First-principles data

According to hybrid DFT (HSE06), Cd$_2$Si$_2$As$_3$P (C2, No. 5) has a theoretical smallest direct gap of 1.73 eV, a theoretical energy gap including spin-orbit interaction of 1.69 eV, a ρ of 4.79 g/cm3 and a formation energy ΔE$_{cp}$ relative to the most competing phases of 3 meV per atom.
According to hybrid DFT (HSE06), hexagonal GaYO$_3$ (P6$_3$cm, No. 185) has a theoretical smallest direct gap of 4.76 eV and a theoretical energy gap including spin-orbit interaction of 4.74 eV.
At the hybrid DFT (HSE06) level, Pd$_2$BaS$_4$ (P2$_1$/m, No. 11) shows a theoretical smallest direct gap of 2.08 eV, a ρ of 5.04 g/cm3 and a formation energy ΔE$_{cp}$ relative to the most competing phases of -16 meV per atom.
According to hybrid DFT (HSE06), BiErO$_3$ (R3c, No. 161) (remark: 4f levels left out) has a theoretical smallest direct gap of 4.49 eV.
According to hybrid DFT (HSE06), CdSrCl$_4$ (I4$_1$/a, No. 88) has a theoretical smallest direct gap of 5.38 eV.
At the hybrid DFT (HSE06) level, MgHfN2 (I41/amd) shows a theoretical smallest direct gap of 1.77 eV.
Experiment gives MgSe (zincblende, F-43m) a band gap of 4.0 eV. At the hybrid DFT (HSE06) level, wurtzite MgSe (P6$_3$mc, No. 186) shows a theoretical smallest direct gap of 3.68 eV.
At the hybrid DFT (HSE06) level, CdMgTe$_2$ (P$\bar{4}$m2, No. 115) shows a theoretical smallest direct gap of 2.37 eV and a theoretical energy gap including spin-orbit interaction of 2.08 eV.